{"compound": "rhombohedral Zn8Se7Te", "space_group": "R3m", "system": "uniaxial strain ∥ [0001]: -1.5%", "method": "DFT (PBEsol)", "average transverse strain [%]": 0.380}